Calculated properties

GGA-PBEsol gives tetrairon nitride (Pm-3m) a magnetic moment of 1.54 μB/atom. When Fe4N (Pm-3m) is measured, the saturation moment per atom is 1.8 μB (γ', 0 K).
GGA-PBE predicts that CaNi4O8 (R-3m) (-3.6% biaxial strain in the (0001) plane, other dimensions held) has a magnetic moment of 0.14 μB/atom.